Calculated properties

CrTiC in P-62m, #189 by r2SCAN -> saturation magnetisation μ_0M_s 0.49 T, DOS spin polarization at E_F -40 %
MgNiIr4Ga2 in P4/mmm by r2SCAN -> ω_p 4.69 eV, Fermi-surface rms average of v_F 5.99 ×10⁵ m/s, ρ_0 × λ 16.3 ×10⁻¹⁶ Ω m², minimum plasma frequency 4.28 eV, plasma frequency along the direction where it is highest 4.88 eV, resistivity scaling figure of merit ρλ for the best axis 15.1 ×10⁻¹⁶ Ω m²
YCu6Si2 in P4/mmm by r2SCAN -> lightness in the CIE L*a*b* color space 78, color coordinate a* 6, yellowness (b*) 8, metric chroma C*_ab 10
Rh5NiHf6 in Immm, #71 by r2SCAN -> ρλ along the worst axis 16.8 ×10⁻¹⁶ Ω m²